First-principles data

Calculations on Cl occupying the Cu site at the (211) twin boundary in θ-CuAl2 (solute coverage 1.36 atoms/nm²) with r2SCAN (remark: not checked against measurements; may include another fault beside the boundary) yield a segregation energy from the same sort of site in bulk CuAl2 (negative if bound) (most stable site) of -0.63 eV.